Formula & Space group & Theory & Result \\
\hline
rhombohedral CsCo2PdBr8 & R-3 & r2SCAN+U+rVV10 & electron occupation of the 5p subshell per cesium atom 6.0; cesium 5p band centre (filled states only, valence band top at zero) -7.12 eV; electron occupation of the 3d subshell per cobalt atom 7.3; cobalt 3d band centre (filled states only, valence band top at zero) -3.80 eV; electron occupation of the 4d subshell per palladium atom 8.7; palladium 4d band centre (filled states only, valence band top at zero) -3.31 eV \\
Ca2Mg3Ga2 & C2/m & r²SCAN & R at λ = 450 nm 61 %; R at λ = 550 nm 69 %; R at λ = 633 nm 70 %; R at λ = 650 nm 70 % \\
tetragonal LiAcMgPt2 & I-4m2 & r²SCAN & unscreened Drude plasma frequency ħω_p 4.44 eV; lowest bare plasma energy over all polarisations 4.04 eV; lowest plasmon energy ħω_pl 10.03 eV; localised surface plasmon Q factor (−ε1/ε2) for 633 nm light 0.20; solar absorptivity of the opaque material 39 %; T_vis of a 10 nm film 38 % \\
rhombohedral AgV2(PO4)3 & R-3c & r2SCAN+U & bulk modulus 146 GPa \\